DFT results

| Crystal | Space group | System | Method | Remark | Formation energy [eV per atom] | observed |
|---|---|---|---|---|---|---|
| Sn2LaCsO6 | P4/mmm | - | SevenNet-0 (machine-learned potential) | - | -2.0 | - |
| C2H4FNS | P-1 | - | HSE06+D3(BJ) | doubtful: it includes the strain energy of another functional's geometry | -0.4 | - |
| antiperovskite SnY3C | - | - | DFT-PBEsol | - | -0.7 | - |
| PtZrSi | P6_3mc | - | DFT-PBEsol | - | -1.1 | - |
| Ba2SnSeS6 | Pmn21 | - | LAK | doubtful: it includes the strain energy of another functional's geometry | -1.1 | - |
| WO2 | I4_1/amd | - | r²SCAN+rVV10 | doubtful: it includes the strain energy of another functional's geometry | -1.9 | WO2 (P21/c): formation enthalpy = -570 kJ/mol, or -1.97 eV/atom (298 K) |
| Sr2FeAsO6 | I4/m | spins ferromagnetic | DFT (LDA) | - | -2.3 | - |
| Zn3AgPt4 | I4/mmm | - | DFT-PBEsol | - | -0.4 | - |